When Ba$_2$Cu$_3$HoO$_6$ in P4/mmm is calculated with HSE06 (remark: 4f moments left out), the magnetic moment per atom is 0.00 μ_B/atom.

We ran r2SCAN on AgIn$_2$LiTe$_4$ in P222$_1$ and found that its magnetic moment per atom is 0.00 μ_B/atom.

When Zn2P2Se6 in R-3 is calculated with r2SCAN+rVV10, the magnetic moment per atom is 0.00 μ_B/atom.

When BaLa$_3$PS$_4$ in Cmc2$_1$ is calculated with PBE, the magnetic moment per atom is 0.00 μ_B/atom.

We ran PBE on B$_6$GdV$_2$ in P6/mmm and found that its magnetic moment per atom is 0.00 μ_B/atom.

We ran r2SCAN+rVV10 on BiGdSe$_3$ in Pnma and found that its magnetic moment per atom is 0.00 μ_B/atom.

We ran PBE on Y3Pt4Al4 in Immm and found that its magnetic moment per atom is 0.00 μ_B/atom.

We ran r2SCAN on ordered Ba$_{0.5}$Sr$_{0.5}$O in Fd$\bar{3}$m and found that its magnetic moment per atom is 0.00 μ_B/atom.

We ran r2SCAN+rVV10 on AlCd$_2$KS$_4$ in I$\bar{4}$2m and found that its magnetic moment per atom is 0.00 μ_B/atom.

When cesium auride in P6$_3$/mmc is calculated with PBE, the magnetic moment per atom is 0.00 μ_B/atom.

We ran r2SCAN+rVV10 on copper ferrite in C2/c and found that its magnetic moment per atom is 0.14 μ_B/atom. In experiments on CuFe2O4 (inverse spinel), the saturation moment per atom is 0.186 μB (0 K).

When K3Ag2AuBi2 in C2/m is calculated with r2SCAN+rVV10, the magnetic moment per atom is 0.00 μ_B/atom.

When RbCr2F6 in C2 is calculated with r2SCAN (remark: the magnetic order is undecided), the magnetic moment per atom is 0.00 μ_B/atom.

We ran r2SCAN+rVV10 on CCsO$_4$Pb in P1 and found that its magnetic moment per atom is 0.00 μ_B/atom.

We ran r2SCAN+rVV10 on Li2PtO6H6 in P-31m and found that its magnetic moment per atom is 0.00 μ_B/atom.

When BeGeLi$_2$O$_4$ in Pc is calculated with r2SCAN+rVV10, the magnetic moment per atom is 0.00 μ_B/atom.

We ran PBE0 on HfO$_6$Sr$_2$Th in R3 and found that its magnetic moment per atom is 0.00 μ_B/atom.

We ran r2SCAN on C$_3$TiV$_2$ in I4/mmm and found that its magnetic moment per atom is 0.00 μ_B/atom.

When CaCdSi in P$\bar{6}$2m is calculated with r2SCAN+rVV10, the magnetic moment per atom is 0.00 μ_B/atom.

When Ba2CdTl3 in P3m1 is calculated with r2SCAN, the magnetic moment per atom is 0.00 μ_B/atom.

We ran r2SCAN on SrAlSbTe4 in P-1 and found that its magnetic moment per atom is 0.00 μ_B/atom.

We ran r2SCAN+U on LiCrTiO4 in P4122 and found that its magnetic moment per atom is 0.00 μ_B/atom.

When BaCdAu2(CN)6 in P1 is calculated with r2SCAN, the magnetic moment per atom is 0.00 μ_B/atom.

We ran r2SCAN on lithium potassium tungstate in P6$_3$ and found that its magnetic moment per atom is 0.00 μ_B/atom.

When F$_4$MgO$_4$P$_2$ in I$\bar{4}$ is calculated with r2SCAN+rVV10, the magnetic moment per atom is 0.00 μ_B/atom.

When HMnN$_3$Sr$_3$ in P6$_3$/m is calculated with r2SCAN (remark: the magnetic order is undecided), the magnetic moment per atom is 0.12 μ_B/atom.

We ran r2SCAN on AsFe$_2$Pd$_4$ in P$\bar{4}$m2 and found that its magnetic moment per atom is 0.00 μ_B/atom.

When N$_5$Ti$_4$U in R$\bar{3}$m is calculated with r2SCAN (remark: the magnetic order is undecided), the magnetic moment per atom is 0.00 μ_B/atom.

We ran HSE06 on AgGaS2 in Pmc21 and found that its magnetic moment per atom is 0.00 μ_B/atom.

We ran r2SCAN+U on Co$_2$F$_{15}$Sc$_3$ in P2/m and found that its magnetic moment per atom is 0.00 μ_B/atom.

We ran r2SCAN+U on CrO$_3$Ti in C2 and found that its magnetic moment per atom is 0.00 μ_B/atom.

When κ-Co3AlC in Pm-3m is calculated with r2SCAN, the magnetic moment per atom is 0.57 μ_B/atom.